{"compound": "[Ba(H₃SiO₄)(H₂O)₈]⁺ in aqueous solution", "system": "capped square antiprismatic, singlet, ligand bound by 1 OH, protonated at O ×2 and coordinated O; ligand, in any protonation state: silicate", "method": "ωB97M-V/SMD//B3LYP-D4 with no outer waters", "HOMO energy [eV]": -10.348, "E_LUMO (possibly a diffuse state) [eV]": 0.244, "ΔG_solv (implicit solvent) [kJ mol⁻¹]": -381.2, "μ about the COM [D]": 20.45}
{"compound": "hydroxylated (001) surface of anatase TiO₂ with 4.7 terminal OH groups per nm²", "system": "Mo atom (bonded to 6 F, and to O of the surface) of intact adsorbed MoF6, coverage 0.78 per nm²", "method": "PBEsol ΔSCF on r2SCAN+rVV10 geometries", "remark": "not checked against measurements; the real surface's full reconstruction is left out; at best metastable, as a reacted form is lower; less sure, as electrons probably drifted into a level that the hole pulls down; less sure for a transition metal in a compound", "shift in Mo 3d5/2 core ionisation energy relative to molybdenum attached to 6 F in MoF₆ gas [eV]": -3.25}
{"compound": "orthorhombic IrSi (iridium monosilicide)", "space_group": "#62", "system": "Pd replacing Ir (Pd_Ir)", "method": "r2SCAN meta-GGA", "remark": "not checked against measurements", "Pd impurity formation energy, referenced to bulk Pd and bulk Ir [eV]": -0.02}
{"compound": "amorphous In-Ga-Zn oxide (In:Ga:Zn = 1:3:6)", "system": "O atom (bonded to 4 Zn at 1.93 to 2.11 Å), defect-free, quenched sample 7", "method": "r2SCAN with semicore states", "remark": "such values missed their lab check; a learned potential made the glass", "¹⁷O quadrupolar coupling constant C_Q [MHz]": 1.47}
{"compound": "unsupported (110) nanosheet comprising 6 cationic layers of t-Hf₀.₅Zr₀.₅O₂ (P42/nmc)", "system": "indexed on a 3.6 × 3.6 × 5.2 Å cell, Hf and Zr in alternate planes, with 1 HCl taken up on each face per 26 Å² cell", "method": "HSE06 on r2SCAN+rVV10 geometries", "remark": "not checked against measurements; the bare film is only metastable; it may have no barrier to the lower form; sensitive to the arrangement of H; only metastable", "IP − IP_bare (each from the bulk valence band edge and averaged over both faces) [eV]": -0.41}
{"compound": "BN (boron nitride)", "system": "B primary knock-on atom (PKA), hexagonal BN structure, bonded to 3 N, 192-atom cell at 0 K, at r2SCAN+rVV10's lattice, kicked along [0.82 0.18 -1 0.92], 69° from pointing at a bonded neighbour, on a line that passes 0.7 Å from the B atom 4.3 Å ahead", "method": "r2SCAN molecular dynamics", "peak displacement of the struck atom (11.9 eV recoil) [angstrom]": 1.49, "peak displacement of the struck atom (14.3 eV recoil) [angstrom]": 1.74, "peak displacement of the struck atom (17.2 eV recoil) [angstrom]": 2.09, "peak displacement of the struck atom (18.8 eV recoil) [angstrom]": 2.31, "peak displacement of the struck atom (20.6 eV recoil) [angstrom]": 2.60, "peak displacement of the struck atom (22.6 eV recoil) [angstrom]": 2.92}
{"compound": "CH₂CH on Al/Rh-terminated RhAl(110) with 15.8 preadsorbed Al atoms/nm²", "system": "1.01 nm² cell", "method": "RPBE//rev-vdW-DF2", "remark": "the same calculation in rev-vdW-DF2 missed its lab check on clean surfaces; the surface itself rearranges", "E_form using CH₄ gas and H₂ gas as references [eV]": 2.83, "shift in adsorption energy vs. the clean surface (positive if weaker) [eV]": 0.09}
{"compound": "a bilayer of GaSe-type Ga2SSe (Se-Ga-Ga-S from the bottom) on ZrS2 in AbC BccB stacking", "system": "sites lettered from the bottom, anions in capitals, strained to a common lattice", "method": "DFT-LDA", "remark": "not checked against measurements", "VBM energy with the top-side vacuum level set to zero [eV]": -6.189, "E_C − E_vac,top [eV]": -5.677}
{"compound": "OH-terminated amorphous InGaZnO₄ (6.9 OH nm⁻²)", "system": "band of the torsion of OH bonded to Ga (mixed with the skeletal bend at Si bonded to four O; Ga-O stretch of O bonded to Ga and Si; 2 modes per cell) at the reacting site after the step O-H* + Si(OEt)4 → O-Si(OEt)3* + EtOH, 1.2 nm² cell", "method": "r2SCAN+rVV10", "remark": "such values missed their lab check in r2SCAN+rVV10; one small patch, and a learned potential made the glass; the product may have lower forms", "harmonic wave number of the lowest-energy mode in the band [cm-1]": 552, "harmonic wavenumber of the highest mode in the band [cm-1]": 575, "band position in the harmonic approximation with the electric vector perpendicular to the surface [cm-1]": 568, "harmonic wavenumber for an electric field parallel to the surface [cm-1]": 575}
{"compound": "non-crystalline In–Ga–Zn oxide with [In]:[Ga]:[Zn] = 2:3:1", "system": "O atom (bonded to 1 In and 2 Ga; 3.48 Å from the defect) at interstitial H (charge +1; as a hydroxyl; nearest metals In at 2.5 Å, In at 2.6 Å, In at 2.8 Å, In at 2.9 Å and Ga at 3.1 Å)", "method": "HSE06 on r2SCAN geometries", "remark": "such values missed their lab check; a learned potential made the glass", "¹⁷O quadrupolar coupling constant C_Q [MHz]": 5.62}
{"compound": "ZrSSe (S-Zr-Se from the bottom) on ZrS₂ bilayer sliding from AbC AbC to AbC BcA stacking", "system": "sites lettered from the bottom, anions in capitals, strained to a common lattice", "method": "DFT-LDA", "remark": "not checked against measurements", "lattice const. [angstrom]": 3.631, "change in the vacuum-to-vacuum electric potential difference, top minus bottom [mV]": -8.1, "switchable 2D polarisation (half the magnitude of the change in vertical dipole per unit area) [pC/m]": 0.036, "sliding energy barrier from AbC AbC stacking [meV per unit cell]": 40.20, "areal energy barrier to sliding, leaving the AbC AbC stacking configuration [meV Å⁻²]": 3.520, "energy barrier for sliding out of AbC BcA stacking [meV per unit cell]": 0.43}
{"compound": "bare (110) face of GaAs", "system": "B atom (bonded to 3 Cl, and to As of the surface) of intact adsorbed BCl3, coverage 0.74 per nm²", "method": "PBEsol ΔSCF on r2SCAN+rVV10 geometries", "remark": "not checked against measurements", "shift in B 1s core ionisation energy relative to boron attached to 3 Cl in BCl₃ gas [eV]": -2.92}